We ran ωB97M-V//ωB97X-D3(BJ) on the gas-phase dissociation SiF2(OEt)⁺ → SiF(OEt)⁺ + F (remark: not checked against measurements) and found that its dissociation energy at 0 K is 6.10 eV.